DFT results

| Formula | Case | Method | Remark | Principal ²⁷Al hyperfine value (smallest in size) [MHz] | Principal ²⁷Al hyperfine value (middle in size) [MHz] | Principal ²⁷Al hyperfine value (largest in size) [MHz] |
|---|---|---|---|---|---|---|
| wurtzite AlN | Hf_Al-Ti_Al complex, charge 0, spin 1, about C1 symmetry, nucleus: Al with 4 N at 1.86 to 1.91 Å, 3.2 Å from the atom with the most spin | DFT-HSE06 | the isotropic part lacks core polarization | 9.41 | 9.98 | 12.2 |